SnGe (space group No. 53) | PBEsol | E_form: 0.05 eV atom⁻¹
Si5C (space group No. 119), Ge_Si defect (site 2 of 3), site fraction 1/45 | SevenNet-l3i5 (machine-learned potential) (remark: doubtful: it relaxed to a cell whose proportions differ from the given one's by over 8%) | energy of substitution: 0.11 eV
Ag4BC3 (space group P-6m2) | LAK (remark: doubtful: it includes the strain energy of another functional's geometry) | excess enthalpy over a mechanical mixture of P63/mmc AgB and P63/mmc AgC: -26.11 meV per atom
AlGa2InAs4 (space group No. 115), Ti_In defect, site fraction 1/4 | LDA | calculated maximum gap around the Fermi energy: 0.403 eV | calculated electronic gap between occupied and empty levels: 0.000 eV